{"formula": "amorphous SiO2 with 4.1 OH per 100 Å² of surface", "case": "reaction [C7H5O2]* + HfCl4 → Cl* + [C7H5O2]HfCl3 at a full inhibitor layer of benzoic acid (bound by PhCOOH + OH* → C7H5O2* + H2O; 3.4 per nm²), 1.45 nm² surface unit cell, gas-phase pressure of 10 Pa", "xc": "transition-state theory on r2SCAN+rVV10", "remark": "not checked against measurements; one patch of a glass that a learned potential made; the slab has a lower form; with estimated vibrations", "Arrhenius activation energy of desorption of the gaseous product (250 °C) [eV]": 0.73, "log10 of the prefactor of desorption of the gaseous product in s⁻¹ (250 °C)": 19.6, "log10 of the rate constant of desorption of the gaseous product in s⁻¹ (250 °C)": 12.6}
{"formula": "a-HfO2 surface covered with fluorine at 6.7 atoms/nm²", "case": "reaction [C4H9S]* + MoO2Cl2 → Cl* + [C4H9S]MoO2Cl at a full inhibitor layer of butanethiol (bound by BuSH + F* → C4H9S* + HF; 4.2 per nm²), 1.19 nm² surface unit cell, gas-phase pressure of 10 Pa", "xc": "transition-state theory on r2SCAN+rVV10", "remark": "not checked against measurements; one patch of a glass that a learned potential made; the slab has a lower form; with estimated vibrations", "Arrhenius activation energy of desorption of the gaseous product (400 °C) [eV]": 1.05, "log10 of the prefactor of desorption of the gaseous product in s⁻¹ (400 °C)": 19.7, "log10 of the rate constant of desorption of the gaseous product in s⁻¹ (400 °C)": 11.8}